Computed values

rutile SnO2 [P42/mnm], Al on Sn's site next to F on O's site, in its lowest form at each charge by HSEsol (remark: its two charges lie on unlike sites or axes; not checked against measurements) => trap level E_t − E_v (+/0) 0.29 eV, pressure coefficient of the (+1/0) charge transition level with respect to the valence band edge -4 meV/GPa, pressure coefficient of the depth of the (+1/0) charge transition level below the conduction band edge 58 meV/GPa
ScAl7N8 [Cm], W replacing Al, ordered compound, not a random alloy, Wyckoff site 2a, 4 × N at d_avg = 1.91 Å by r2SCAN with HSE06 band edges (remark: spin-orbit coupling matters here, and is left out; less sure for a partly filled d or f shell; the host's gap may be too narrow) => trap level E_t − E_v (−/2−) 4.86 eV, trap depth E_c − E_t (−/2−) 0.49 eV
zinc-blende ZnS [F-43m], Sn replacing Zn, M_tot = 0 μ_B at q = +2, M_tot = 1 μ_B at q = +1 by r2SCAN (remark: this method missed its lab check) => trap level E_t − E_v (2+/+) 1.06 eV, trap depth E_c − E_t (2+/+) 1.65 eV
In3AlAs4 [P-43m], Cu on In's site, an ordered alloy by DD-RSH-CAM (remark: spin-orbit coupling matters here, and is left out; less sure for a partly filled d or f shell; a charge may not be stable; this method missed its lab check) => trap level E_t − E_v (−/2−) 1.09 eV, trap depth E_c − E_t (−/2−) 0.07 eV
PZT 50/50 [R3m], As replacing O, Wyckoff 9b, neighbors Zr ×1, Ti ×1, Pb ×1, avg. distance 2.19 Å by HSE06 (remark: the host's gap is unsure; not checked against measurements) => trap level E_t − E_v (3+/−) 2.17 eV, trap depth E_c − E_t (3+/−) 1.76 eV
α-AlF3 [R-3c], W on Al's site by r2SCAN with HSE06 band edges (remark: spin-orbit coupling matters here, and is left out; less sure for a partly filled d or f shell; an unsure finite-size correction; a charge may not be stable; the host's gap may be too narrow) => trap level E_t − E_v (−/2−) 9.95 eV, trap depth E_c − E_t (−/2−) 0.57 eV
germanium, substitutional Cl dopant by DD-RSH-CAM (remark: an unsure finite-size correction; spin-orbit coupling matters here, and is left out; a charge may not be stable; not converged with the cell's size; this method missed its lab check) => trap level E_t − E_v (+/0) 0.21 eV, trap depth E_c − E_t (+/0) 0.50 eV, trap level E_t − E_v (0/−) 0.29 eV, trap depth E_c − E_t (0/−) 0.42 eV
monoclinic arsenic triselenide, Sn replacing As, site 4e (3 × Se, mean bond length 2.42 Å) by r2SCAN+rVV10 with HSE06 band edges (remark: a charge may not be stable; this method missed its lab check) => trap level E_t − E_v (+/0) 0.62 eV, trap depth E_c − E_t (+/0) 1.37 eV, trap level E_t − E_v (0/−) 0.82 eV, trap depth E_c − E_t (0/−) 1.18 eV
4H-SiC [P63mc], B on C's site next to interstitial O, in its lowest form at each charge by HSE06 (remark: not checked against measurements) => trap level E_t − E_v (+/−) 1.83 eV, pressure coefficient of the (+1/-1) charge transition level with respect to the valence band edge 6 meV/GPa, pressure coefficient of the depth of the (+1/-1) charge transition level below the conduction band edge -4 meV/GPa
interstitial O in non-crystalline Ga-Zn oxide of metal ratio Ga:Zn = 1:1, at a site where it rests at charge 0 as a peroxide ion, with O bonded to Ga at 1.94 Å, Zn at 2.05 Å, Zn at 2.06 Å, and O bonded to Zn at 1.95 Å, Zn at 2.33 Å, Zn at 2.41 Å by HSE06 (remark: a learned potential made the glass; not checked against measurements, and a related check on crystals missed; one site in one model) => trap level E_t − E_v (0/2−) 1.25 eV
bixbyite indium oxide [Ia-3], N-N pair (N_O–N_O), global-minimum configuration found for each charge state by HSE06 (remark: not checked against measurements) => trap level E_t − E_v (3+/2+) 1.66 eV, pressure coefficient of the (+3/+2) charge transition level with respect to the valence band edge -42 meV/GPa, pressure coefficient of the depth of the (+3/+2) charge transition level below the conduction band edge 79 meV/GPa
substitutional S at the W site in a freestanding 2H-WS2 monolayer under a compressive biaxial strain of 2% by dielectric-dependent range-separated hybrid r2SCAN (remark: an unsure charge correction; a charge is only barely stable; such values missed their lab check) => trap level E_t − E_v (−/2−) 3.05 eV, trap depth E_c − E_t (−/2−) 0.07 eV, charge-state transition energy E(-1/-2) on the absolute vacuum scale -3.31 eV
ferroelectric orthorhombic zirconia, Re replacing Zr by HSE06 (remark: spin-orbit coupling matters here, and is left out; less sure for a partly filled d or f shell; the host's gap may be too narrow) => trap level E_t − E_v (+/0) 2.96 eV, trap depth E_c − E_t (+/0) 2.56 eV, trap level E_t − E_v (0/−) 4.35 eV, trap depth E_c − E_t (0/−) 1.18 eV, trap level E_t − E_v (−/3−) 4.72 eV, trap depth E_c − E_t (−/3−) 0.81 eV
Ga_S defect in a free-standing 2H-MoS2 monolayer by r2SCAN+rVV10 with spin–orbit coupling (remark: such values missed their lab check) => trap level E_t − E_v (+/0) 0.43 eV, trap depth E_c − E_t (+/0) 1.30 eV, charge-state transition energy E(+1/0) on the absolute vacuum scale -5.70 eV, trap level E_t − E_v (0/−) 1.39 eV, trap depth E_c − E_t (0/−) 0.34 eV, charge-state transition energy E(0/-1) on the absolute vacuum scale -4.73 eV
substrate-free 1L-GaSe with one adsorbed Ni atom by dielectric-dependent range-separated hybrid r2SCAN (remark: the defect holds the carrier little better than the perfect sheet does; the same atoms are lower as another defect; such values missed their lab check) => trap level E_t − E_v (−/2−) 3.82 eV, trap depth E_c − E_t (−/2−) -0.08 eV, charge-state transition energy E(-1/-2) on the absolute vacuum scale -2.97 eV
IGZO [P2/m], vacancy-Ga pair (V_O–Ga_Zn), with an ordered cation distribution, O site with local environment 3 In + 1 Zn, mean neighbour distance 2.12 Å, net spin moment 1 μB when the charge is +2 and 0 μB when it is +1, in a metastable geometry when it is +1 by HSE06 (remark: one charge is never the lowest (negative U); the pair isn't bound at some charges) => trap level E_t − E_v (2+/+) 2.09 eV, trap depth E_c − E_t (2+/+) 0.93 eV
wurtzite cadmium selenide, Gd replacing Cd by r2SCAN+rVV10 with HSE06 band edges + a hydrogenic model with r2SCAN's band mass (remark: spin-orbit coupling matters here, and is left out; this method missed its lab check; 4f levels left out) => trap level E_t − E_v (+/0) 1.57 eV, trap depth E_c − E_t (+/0) 0.02 eV
N on As's site in free-standing monolayer arsenene (buckled honeycomb) by r2SCAN+rVV10 (remark: such values missed their lab check) => trap level E_t − E_v (+/0) -0.48 eV, trap depth E_c − E_t (+/0) 2.40 eV, charge-state transition energy E(+1/0) on the absolute vacuum scale -6.14 eV
silicon, substitutional Pd dopant, M_tot = 0 μ_B at q = +2, M_tot = 1 μ_B at q = +1 by HSE06 => trap level E_t − E_v (2+/+) 0.04 eV, trap depth E_c − E_t (2+/+) 1.10 eV [measured: Si (Fd-3m): defect level above the valence band 0.14 eV (single crystal, for Pd, double donor, substitutional), defect level above the valence band 0.12 eV (single crystal, for Pd, double donor, substitutional, DLTS)]
zinc selenide, interstitial O atom by HSE06 (remark: a lower state may be missing; the host's gap may be too narrow; this method missed its lab check) => trap level E_t − E_v (0/2−) 1.67 eV, trap depth E_c − E_t (0/2−) 0.75 eV
beta-silicon nitride, B replacing Si by G0W0 from r2SCAN + r2SCAN relaxation energies (remark: the host's gap may be too narrow; not converged with the cell's size; not checked against measurements) => trap level E_t − E_v (0/−) 0.91 eV
rhombohedral antimony telluride, Ge replacing Sb by DD-RSH-CAM + a hydrogenic model with r2SCAN's band mass (remark: an unsure finite-size correction; spin-orbit coupling matters here, and is left out; this method missed its lab check) => trap level E_t − E_v (0/−) 0.00 eV, trap depth E_c − E_t (0/−) 0.28 eV
CdI2-type hafnium disulfide, interstitial Cu atom by HSE06 + a hydrogenic model with r2SCAN's band mass (remark: a lower state may be missing; less sure for a partly filled d or f shell; this method missed its lab check) => trap level E_t − E_v (+/0) 1.81 eV, trap depth E_c − E_t (+/0) 0.02 eV
CuAu-I GaAlAs2, Sb replacing Ga, ordered phase of the alloy by r2SCAN with HSE06 band edges => trap level E_t − E_v (2+/+) 0.72 eV, trap depth E_c − E_t (2+/+) 1.12 eV, trap level E_t − E_v (+/0) 1.16 eV, trap depth E_c − E_t (+/0) 0.69 eV
α-quartz silica [P3221], P replacing O, global-minimum configuration found for each charge state by r2SCAN (remark: the spin is unsure; not checked against measurements) => trap level E_t − E_v (+/0) 1.44 eV, pressure coefficient of the (+1/0) charge transition level with respect to the valence band edge 32 meV/GPa, pressure coefficient of the depth of the (+1/0) charge transition level below the conduction band edge 61 meV/GPa
Ti_W defect in a free-standing 2H-WSe2 monolayer by rev-vdW-DF2 (remark: such values missed their lab check) => trap level E_t − E_v (+/0) -0.21 eV, trap depth E_c − E_t (+/0) 1.81 eV, charge-state transition energy E(+1/0) on the absolute vacuum scale -5.53 eV, trap level E_t − E_v (0/−) 0.55 eV, trap depth E_c − E_t (0/−) 1.05 eV, charge-state transition energy E(0/-1) on the absolute vacuum scale -4.76 eV
diamond (carbon), substitutional Sc dopant, global-minimum configuration found for each charge state by DD-r2SCAN (remark: the spin is unsure) => trap level E_t − E_v (+/0) 0.97 eV, pressure coefficient of the (+1/0) charge transition level with respect to the valence band edge 1 meV/GPa, pressure coefficient of the depth of the (+1/0) charge transition level below the conduction band edge 5 meV/GPa
substitutional nitrogen impurity (N_O) in an amorphous oxide of In and Zn in the atomic ratio 5:1, O site with Zn–O = 1.93 Å and In–O = 2.10, 2.14 Å before defect formation by r2SCAN (remark: a learned potential made the glass; not checked against measurements, and a related check on crystals missed; one site in one model; in a larger cell the conduction band may take its electrons) => trap level E_t − E_v (+/−) 1.12 eV
YAl3N4 [Cm], Hf replacing Al, ordered compound, not a random alloy, Wyckoff site 2a, 4 × N at d_avg = 1.95 Å by HSE06 (remark: spin-orbit coupling matters here, and is left out; less sure for a partly filled d or f shell; the host's gap may be too narrow; this method missed its lab check) => trap level E_t − E_v (+/0) 3.66 eV, trap depth E_c − E_t (+/0) 0.08 eV
zinc-blende AlAs [F-43m], Pd on Al's site by DD-RSH-CAM (remark: less sure for a partly filled d or f shell) => trap level E_t − E_v (+/0) 0.57 eV, trap depth E_c − E_t (+/0) 1.67 eV, trap level E_t − E_v (0/−) 0.83 eV, trap depth E_c − E_t (0/−) 1.40 eV, trap level E_t − E_v (−/2−) 1.79 eV, trap depth E_c − E_t (−/2−) 0.44 eV
hexagonal lanthanum oxide [P-3m1], H-Si pair (H_i–Si_La), global-minimum configuration found for each charge state by HSE06 (remark: not checked against measurements) => trap level E_t − E_v (0/2−) 4.76 eV, pressure coefficient of the (0/-2) charge transition level with respect to the valence band edge 27 meV/GPa, pressure coefficient of the depth of the (0/-2) charge transition level below the conduction band edge -22 meV/GPa
rhombohedral yttrium oxyfluoride, interstitial N atom by G0W0 from r2SCAN + r2SCAN relaxation energies (remark: a lower state may be missing; the host's gap may be too narrow; not converged with the cell's size; not checked against measurements) => trap level E_t − E_v (2+/+) 2.34 eV, trap level E_t − E_v (+/−) 3.44 eV